At the PET-MAD-S 1.6 (machine-learned potential) level, Ge_Ga in GaBP₂ (#26) (1 in 8) shows a substitution energy of 0.70 eV.
At the r2SCAN+rVV10 level, Ir_Ru in NiRuCa₂Ge₂ (#115) (1 in 4) (remark: doubtful: it includes the strain energy of another functional's geometry) shows a substitution energy of -0.26 eV.
At the r2SCAN+rVV10 level, Si_P (site 1 of 2) in In₆P₂As₃Sb (#1) (1 in 4) shows a substitution energy of 1.50 eV.
According to r2SCAN, Si_S (site 6 of 8) in ZnS (zinc(II) sulfide) (#156) (1 in 24) has a substitution energy of 4.94 eV.
At the PBEsol level, Pt substituting for Ir in YIrSn (Pnma) (1 in 8) shows a substitution energy of -0.77 eV.
At the optB88-vdW level, C_N (site 1 of 4) in Al₂InN₂As (#8) (1 in 12) (remark: doubtful: it includes the strain energy of another functional's geometry) shows a substitution energy of 2.62 eV.
At the LDA level, Br substituting for S in Ni5GeS2 (I4/mmm) (1 in 8) (remark: doubtful: it includes the strain energy of another functional's geometry) shows a substitution energy of 0.63 eV.
According to HSE06, Cu_Rh in Ga₃Rh₂Sr₂ (#12) (1 in 8) has a substitution energy of 1.34 eV.
At the r2SCAN+rVV10 level, As_S in GaInSSe (#12) (1 in 6) shows a substitution energy of 2.04 eV.
At the PET-MAD-S 1.6 (machine-learned potential) level, Au substituting for Ir in Mg2Ir2Si (C2/m) (1 in 12) shows a substitution energy of 0.97 eV.
At the PBEsol level, Sc_Ca in Pt₉YCa₂ (#12) (1 in 6) shows a substitution energy of -0.14 eV.
According to PBEsol, Cl_S in Al₂SSe₂ (#109) (1 in 6) has a substitution energy of 1.15 eV.
According to MS0, Pb_Al (next to 1 Au and 3 Ge) in Al₄AuCaGe₂ (#166) (1 in 16) (remark: doubtful: it includes the strain energy of another functional's geometry) has a substitution energy of 1.16 eV.
At the r2SCAN level, Li substituting for Zn (site 1 of 3) in EuZn11 (I41/amd) (1 in 22) shows a substitution energy of -0.48 eV.
According to rev-vdW-DF2, Si_Ga (site 2 of 3) in Ga₄Au₃Ba₂Ge (#21) (1 in 12) (remark: doubtful: it includes the strain energy of another functional's geometry) has a substitution energy of 0.33 eV.
At the r2SCAN level, I_Se (next to 2 Hg and 2 Zn) in Zn₂HgSSe₂ (#44) (1 in 10) shows a substitution energy of 1.20 eV.